Within DFT (r2SCAN), Rb3RhF6 in C2/m, no. 12 is found to have a r2SCAN gap without the coupling of 2.80 eV.

Within DFT (r2SCAN), Na4B2O5 in C2/c, no. 15 is found to have a r2SCAN gap without the coupling of 4.55 eV.